Simulation summary

* LaGaSe2 (No. 31), neutral V_La defect, 32-atom simulation cell, with respect to the elemental phases: r²SCAN formation enthalpy 6.3 eV
* Hf2Pd9Bi (No. 123), neutral V_Pd defect (site 3 of 4), 24-atom simulation cell, with respect to the elemental phases: HSE06 (remark: doubtful: it includes the strain energy of another functional's geometry) formation enthalpy 2.5 eV
* Co3NiP4 (No. 6), neutral V_Ni defect, 32-atom simulation cell, with respect to the elemental phases: HSE06 (remark: doubtful: it includes the strain energy of another functional's geometry) formation enthalpy 1.3 eV
* Ba3Y2MoO9 (No. 164), neutral Y_Ba defect (site 1 of 2), 30-atom simulation cell, with respect to the elemental phases: LDA (remark: doubtful: it includes the strain energy of another functional's geometry) formation enthalpy 2.0 eV
* Sr2ScRuO6 (R-3), neutral Li interstitial, 30-atom cell, from the pure elements: PBEsol (remark: not the ground state) formation enthalpy -0.5 eV
* Mg2Zn4SeTe5 (P3m1), neutral Te vacancy (site 4 of 5), 36-atom cell, from the pure elements: vdW-DF3-opt2 (remark: doubtful: it includes the strain energy of another functional's geometry) formation enthalpy 2.9 eV
* Sr2Pt3AgAl4 (No. 115), neutral V_Sr defect, 30-atom simulation cell, with respect to the elemental phases: rev-vdW-DF2 (remark: doubtful: it includes the strain energy of another functional's geometry) formation enthalpy 3.1 eV
* La2Rh3Ge (R-3m), neutral Rh vacancy, 24-atom cell, from the pure elements: HSE06 (remark: doubtful: it includes the strain energy of another functional's geometry) formation enthalpy 2.3 eV
* Ga5AlAs6 (No. 157), neutral V_As defect (site 1 of 3), 36-atom simulation cell, with respect to the elemental phases: SOGGA (remark: doubtful: it includes the strain energy of another functional's geometry) formation enthalpy 3.2 eV
* Zr2TiMo3N6 (P312), neutral N vacancy, 36-atom cell, from the pure elements: r²SCAN (remark: doubtful: the cells may differ in a second way, such as a distortion that only some of them made, so their differences needn't come from the stated change) formation enthalpy 3.1 eV
* Li2PbGeSe4 (No. 121), neutral Ge_Li defect, 32-atom simulation cell, with respect to the elemental phases: PBEsol formation enthalpy 2.9 eV
* Mg3Y3IrAgCu (No. 143), neutral Cu_Mg defect, 27-atom simulation cell, with respect to the elemental phases: MACE-MPA-0 (machine-learned potential) formation enthalpy 0.4 eV
* cadmium diarsenide (No. 92), neutral V_As defect (site 1 of 2), arsenic-rich, 24 atoms/cell: LDA (remark: doubtful: it includes the strain energy of another functional's geometry) formation enthalpy 1.9 eV
* MgCd2Zn5O8 (No. 6), neutral O_i defect, 32-atom simulation cell, with respect to the elemental phases: PBEsol formation enthalpy 1.5 eV
* IrIn5 (No. 51), neutral V_In defect (site 1 of 4), indium-rich, 24 atoms/cell: r²SCAN formation enthalpy 1.2 eV
* ordered ZnS0.625Te0.375 (No. 8), neutral V_S defect (site 4 of 5), 32-atom simulation cell, with respect to the elemental phases: r²SCAN formation enthalpy 3.8 eV